Simulation summary

* splitting by F⁻, with water as the solvent, of the Ti–N bond in the Ti(OH)₃-NH₂ cluster used to model the oxidised surface of a nitride of titanium, 3 additional explicit water molecules, 1 M etchant, pathway in which the metal first binds the incoming group: LC-ωPBE-D3(BJ)/SMD//B3LYP-D4 (remark: this method missed its lab check; includes the metal's uptake of water; the metal may hold too few waters) Gibbs energy of the reactant complex relative to the separated reactants (25 °C) 10.1 kJ/mol, Gibbs energy of the first transition state relative to the separated reactants (Ti-F forms, 25 °C) 25.0 kJ/mol, Gibbs energy of the intermediate relative to the separated reactants (with the bond whole and a new group other than water on the metal, 25 °C) -16.4 kJ/mol, Gibbs energy of the second transition state relative to the separated reactants (Ti-N breaks, 25 °C) 7.7 kJ/mol, Gibbs energy of the product complex relative to the separated reactants (25 °C) -4.5 kJ/mol
* gamma-TiCu [P4/nmm], r2SCAN structure: r2SCAN + Boltzmann transport with a constant mean free path (remark: this method missed its lab check; a component's sign depends on the scattering that is assumed) ordinary weak-field Hall coefficient at 295 K (negative if electron-like) (field along a) 1.39 ×10⁻¹⁰ m³/C, ordinary weak-field Hall coefficient at 295 K (negative if electron-like) (field along c) 0.218 ×10⁻¹⁰ m³/C, ordinary weak-field Hall coefficient at 295 K (negative if electron-like) (averaged over directions) 1.00 ×10⁻¹⁰ m³/C
* acetic acid adsorbed on Si(100)-(2×1), with one F on each dimer atom, coverage 0.85 per nm², reacted: 1 of its O on 1 Si, 1 of its C on 1 Si, inserted into a surface bond, and in the surface 1 Si-Si bond opened: ωB97M-V//r2SCAN+rVV10 (remark: not checked against measurements; other products may be lower) reactive adsorption energy from the gas (negative if exothermic) -1.61 eV
* dissociative ionization of gaseous SiFCl₃ into SiCl₃ + F⁺ + 2 e⁻ by electron impact: PBE0-D3(BJ)//ωB97X-D3(BJ) (remark: not checked against measurements) thermochemical threshold energy at 0 K 23.76 eV